PBEsol + Kubo-Greenwood predicts that randomly placed Pd atoms on W sites in W in Im-3m (3.0 per 100 lattice sites, atoms at rest, averaged over directions) has a residual resistivity of 22.9 μΩ cm and a residual resistivity per defect concentration of 7.6 μΩ cm per % of sites.
HISS + transition-state theory with a kT/h prefactor predicts that a single O vacancy near where noncrystalline Al2O3 meets the (001) face of SnO (7.6 Å into the SnO from interface 1, total charge 0, reaction: the O vacancy + H2 → 2 H on its cations) (remark: one path at one site in one model; not checked against measurements) has a log10 of the zero-point-corrected forward rate per second (at 125 °C) of 8.0, a log10 of the zero-point-corrected forward rate per second (at 400 °C) of 10.2, a log10 of the zero-point-corrected reverse rate per second (at 125 °C) of -2.1 and a log10 of the zero-point-corrected reverse rate per second (at 400 °C) of 4.2.
PBE0-D3(BJ)/SMD//B3LYP-D4 gives the wet-etch reaction in which aqueous H3PO4 cleaves the P-O bond of PO(OH)2-OPO(OH)2 (a molecular model of phosphosilicate glass) (1 M etchant, 3 more waters treated explicitly, associative channel) (remark: this method missed its lab check; the change with temperature is unreliable) a log10 of the Eyring rate per bond in s⁻¹ (80 °C, 1 mol/L of etchant) of -4.0 and a log10 of the Eyring rate per bond in s⁻¹ (160 °C, 1 mol/L of etchant) of -1.0.
DD-r²SCAN gives Sb_Y in cubic Y2O3 (on Y bonded to 6 O at 2.28 Å on average, magnetization 1 μB per cell at charge +1 and 0 μB per cell at charge 0) (remark: one charge is never the lowest (negative U); the host also self-traps holes; such barriers missed their lab check, and real ones can be far lower) a classical capture barrier from the configuration-coordinate curves (hole capture at charge 0) of 0.86 eV and a Marcus capture barrier (hole capture at charge 0) of 0.58 eV.